CsPb2GaCl8 (P-1) was studied in r²SCAN+rVV10, where its mean Bader atomic volume of cesium equals 37.0 Å3, its mean Bader atomic volume of lead equals 24.3 Å3, its mean Bader atomic volume of gallium equals 8.9 Å3 and its mean Bader atomic volume of chlorine equals 30.9 Å3.